Simulation summary

compound; system; theory; remark; core-level Ru 3d5/2 binding-energy shift (relative to the substrate's own line) [eV]
bare RuAl(110) surface; "surface Ru atom (bonded to 6 Al and 4 Ru, and to W of the adsorbate; 0.1 Å above the adsorbate-free surface's top heavy atom) beside reacted WF6 (split into F4W (on Al and Ru) and 2 × F (on Al and Ru)), coverage 1.00 per nm²"; PBEsol ΔSCF on r²SCAN+rVV10 geometries; "its lab check passed, but had no case like this; other products may be lower"; 0.72